DFT results

compound  symmetry  case  functional  remark  result
Ba2NiF6  -  (0001) film, approximately 9 Å thick, indexed in the ordered unit cell, with Pb on the outermost Ba sites  TASK  -  calculated band gap 3.12 eV
Rb2AgRhCl6  P-3m1  -  PBEsol  -  c13 3.64 GPa; c33 25.98 GPa; c44 1.92 GPa; polycrystalline Poisson's ratio ν (Hill average) 0.314
Ca5PdAu4  P4/mmm, no. 123  -  HSE06  doubtful: it includes the strain energy of another functional's geometry  E_form -0.72 eV per atom
AlGeP  P3m1  Sn substituting for Ge (next to 1 Al and 3 Ge), 1 in 8  PBEsol+D3  doubtful: it includes the strain energy of another functional's geometry  energy of substitution 0.50 eV
Ba2TlNbO6  R-3  neutral Nb vacancy, 40-atom cell, from the pure elements  HSE06  doubtful: it includes the strain energy of another functional's geometry  defect formation enthalpy ΔHf 19.69 eV
Y4AlSe2  P21/m, no. 11  neutral Y vacancy (next to 2 Al and 2 Se), 28-atom host supercell, chemical potentials taken from the elemental phases  MACE-MPA-0 (machine-learned potential)  -  defect formation enthalpy ΔHf 2.18 eV
W2Mo3S2Se8  -  Ta on the W site (next to 6 Se) in a sheet, doped with 25% tantalum  WC  -  vacuum work function 5.41 eV
InCuGa2O4  P-6m2, no. 187  (11-20)-oriented surface, 6.0-Å-thick slab  PBEsol  doubtful: the cells may differ in a second way, such as a distortion that only some of them made, so their differences needn't come from the stated change  surface energy per unit area 1.06 J/m2